{"formula": "rhombohedral CuAlSi2O6", "sg": "R32, no. 155", "xc": "PBEsol", "remark": "without LO-TO splitting", "ω_max(Γ) [1/cm]": 841}
{"formula": "tetragonal MgYNO", "sg": "P4/mmm, no. 123", "xc": "LDA", "bulk modulus [GPa]": 169}
{"formula": "tetragonal V2Pt3", "sg": "I4/mmm, no. 139", "xc": "PBEsol", "stiffness matrix element C33 [GPa]": 439.5, "stiffness matrix element C44 [GPa]": 136.8, "Poisson's ratio (Hill)": 0.284, "longitudinal sound velocity v_l (polycrystalline) [km s⁻¹]": 5.249, "transverse acoustic velocity v_T in polycrystalline form [km s⁻¹]": 2.884, "Θ_D (elastic) [K]": 396.9}
{"formula": "orthorhombic Co4CuAgAl2", "sg": "Cmmm, no. 65", "case": "+4.5% equibiaxial strain in (001)", "xc": "optB88-vdW", "net magnetization [μ_B/atom]": 0.54}
{"formula": "monoclinic Cs2Rb2AuI2Cl", "sg": "P2/m, no. 10", "xc": "SevenNet-l3i5+D3(BJ) (machine-learned potential)", "bulk modulus [GPa]": 12}
{"formula": "MgCdSeTe", "sg": "R3m", "case": "at 2 GPa", "xc": "PBEsol", "V/N [Å³/atom]": 29.0}
{"formula": "Cr2Ru3Ir3", "sg": "Fmmm", "xc": "PBEsol", "net magnetization [μ_B/atom]": 0.16}
{"formula": "cubic manganese disilicide", "sg": "Fm-3m, no. 225", "xc": "r2SCAN", "V/N [Å³/atom]": 14.1}
{"formula": "trigonal Cd2Hg2SeTe3", "sg": "P3m1, no. 156", "xc": "Stillinger-Weber (force field)", "remark": "without LO-TO splitting", "ω_max(Γ) [1/cm]": 204}
{"formula": "orthorhombic Mo2Ru3Ag2Rh", "sg": "Amm2, no. 38", "xc": "WC", "remark": "doubtful: it includes the strain energy of another functional's geometry", "ΔH_f [eV per atom]": 0.24}
{"formula": "Sc4LiCu", "sg": "Cmmm", "xc": "PET-OMat-S (machine-learned potential)", "wavenumber of the lowest-lying optical phonon at the Brillouin zone centre (negative if imaginary) [1/cm]": 97.87}
{"formula": "fergusonite lutetium tantalate", "sg": "C2/c, no. 15", "xc": "MACE-MPA-0 (machine-learned potential)", "ω_max(Γ) of the simulation cell [1/cm]": 793.7}